We ran MACE-MPA-0 (machine-learned potential) on a neutral Pb vacancy in PbNbO₃ (Pm-3m, #221) (40-atom host supercell, chemical potentials taken from the elemental phases) and found that its formation energy is -1.58 eV.

We ran r2SCAN+D3(BJ)-ATM on a neutral S antisite on the Te site (site 1 of 2) in Ag₂Ga₂STe₃ (C2, #5) (32-atom host supercell, chemical potentials taken from the elemental phases) and found that its formation energy is -0.46 eV.

We ran optB88-vdW on the neutral Cu interstitial in Ag₆TaNbS₈ (P-4m2, #115) (32-atom host supercell, chemical potentials taken from the elemental phases) (remark: doubtful: it includes the strain energy of another functional's geometry) and found that its formation energy is 0.84 eV.

We ran vdW-DF2 on a neutral Ti vacancy (15-fold site) in Ti₃InO (Cmcm, #63) (30-atom host supercell, chemical potentials taken from the elemental phases) (remark: doubtful: it includes the strain energy of another functional's geometry) and found that its formation energy is 1.01 eV.

We ran r2SCAN+rVV10 on a neutral Pb vacancy (site 1 of 6) in Pb₆SnSe₄Te₃ (Cm, #8) (42-atom host supercell, chemical potentials taken from the elemental phases) (remark: doubtful: it includes the strain energy of another functional's geometry) and found that its formation energy is 2.25 eV.

When a neutral Al vacancy (site 4 of 6) in RuCoCu₂Al₆ (P3m1, #156) (40-atom host supercell, chemical potentials taken from the elemental phases) is calculated with SCAN+rVV10 (remark: doubtful: it includes the strain energy of another functional's geometry), the formation energy is 3.40 eV.

We ran HSE06 on a neutral Cu antisite on the Pd site (site 2 of 2) in Pd₃Cu₃Sn₂ (Pmm2, #25) (32-atom host supercell, chemical potentials taken from the elemental phases) (remark: doubtful: it includes the strain energy of another functional's geometry) and found that its formation energy is 0.73 eV.

When a neutral Te antisite on the Se site (site 3 of 3) in Hf₅S₅Se₃Te₂ (Cm, #8) (30-atom host supercell, chemical potentials taken from the elemental phases) is calculated with PET-MAD-S 1.6+D3(BJ) (machine-learned potential), the formation energy is 0.85 eV.

We ran PET-OMAD-S (machine-learned potential) on a neutral Rh vacancy (10-fold site) in Rh₅Sn₇ (I4mm, #107) (36-site supercell, μ_Sn at the Sn-rich limit) and found that its formation energy is 0.40 eV.

We ran r2SCAN+D3(BJ) on a neutral Mg vacancy (site 1 of 3) in Mg₅Rh₆Bi (C2/m, #12) (36-atom host supercell, chemical potentials taken from the elemental phases) and found that its formation energy is 3.39 eV.

When a neutral Ta vacancy (site 2 of 2) in TiAlTa2C4 (P2/m) (32-atom cell, from the pure elements) is calculated with HSE06 (remark: doubtful: it includes the strain energy of another functional's geometry), the formation energy is 7.82 eV.

When a neutral P antisite on the Ga site (site 2 of 3) in InGa₅P₄As₂ (C222, #21) (24-atom host supercell, chemical potentials taken from the elemental phases) is calculated with PBEsol, the formation energy is 2.39 eV.

When a neutral Se antisite on the Sn site in a sheet of Hf₂SnSe₆ (36-atom host supercell, chemical potentials taken from the elemental phases) is calculated with HSE06, the formation energy is 1.83 eV.

We ran PET-OMat-S (machine-learned potential) on a neutral Fe antisite on the C site in YScFe₂CGe₂ (Cm, #8) (28-atom host supercell, chemical potentials taken from the elemental phases) and found that its formation energy is 2.57 eV.

When a neutral Sc vacancy (site 1 of 3) in Y₃Sc₄InN₈ (P-4m2, #115) (32-atom host supercell, chemical potentials taken from the elemental phases) is calculated with vdW-DF-C09 (remark: doubtful: it includes the strain energy of another functional's geometry), the formation energy is 9.53 eV.

When a neutral Se vacancy (site 2 of 4) in SnPt2S2Se4 (P3m1) (36-atom cell, from the pure elements) is calculated with r2SCAN+D3(BJ), the formation energy is 2.31 eV.